Calculated properties

formula  system  theory  remark  result
the reaction CHNHC* → CNHC* + H* on Ni(111)  -  RPBE//rev-vdW-DF2  not checked against measurements  energy of reaction with all species adsorbed separately 0.26 eV
amorphous SiO2 surface bearing 4.1 OH groups per nm²  reaction [C4H9O3P]H* + MoCl5 → [C4H9O3P]MoCl4* + HCl at a full inhibitor layer of butylphosphonic acid (bound by BuPO3H2 + OH* → PC4H10O3* + H2O; 3.4 per nm²), less one molecule per cell,, 1.45 nm² cell  HSE06-D3(BJ)//r²SCAN+rVV10  not checked against measurements; a chelated product may be lower; one patch of a glass that a learned potential made; the slab has a lower form  reaction energy including product desorption, relative to the separated reactants -0.20 eV